{"compound": "B20 NiSi", "space_group": "P213", "system": "Ti substituting for Si, 1 in 16", "method": "mBEEF", "remark": "doubtful: it includes the strain energy of another functional's geometry", "substitution energy [eV]": -0.86}
{"compound": "σ-Ni2P2O7", "space_group": "P21/c", "system": "(010) surface, 14.7 Å film", "method": "HISS", "remark": "not the ground state", "largest on-site spin moment [Bohr magnetons]": 1.808}
{"compound": "triclinic Ta3As", "space_group": "P1, triclinic", "system": "neutral point defect C_{i}, 32-atom simulation cell", "method": "rev-vdW-DF2", "D(E) averaged from about 0.4 eV below to about 0.4 eV above E_F [states/eV per atom]": 0.574}
{"compound": "monoclinic Sc2GaAlN4", "space_group": "C2/m, monoclinic", "system": "neutral point defect Vac_{Ga}, 32-atom simulation cell", "method": "DFT-r2SCAN", "average outward breathing displacement of the defect's nearest neighbours [Å]": 0.127, "maximum host-atom displacement [Å]": 0.137}